Computed values

DFT-r2SCAN predicts that BaMg2InGa in I4mm has a lattice constant a of 4.794 Å, a lattice constant c of 12.11 Å, a density of 4.421 g/cm³ and a mean distance to the nearest neighbour of 2.965 Å.
DFT-PBEsol gives tetragonal Ba3Hf2O7 in I4/mmm, #139 ((100) biaxial strain, ε = +1.5%) a lowest optical phonon at the zone centre (negative if imaginary) of 58.55 cm⁻¹, a mean electronic relative permittivity of 4.544 and a long-wavelength refractive index (mean over directions) of 2.132.
rVV10+SOC gives trigonal Zr3S2Se4 in P-3m1, #164 ((0001) biaxial strain, ε = +2%) a lowest optical phonon at the zone centre (negative if imaginary) of 21.10 cm⁻¹.
DFT-r2SCAN predicts that trigonal Ga2PBi in P3m1, #156 (remark: without LO-TO splitting) has a top optical phonon of 333 cm-1.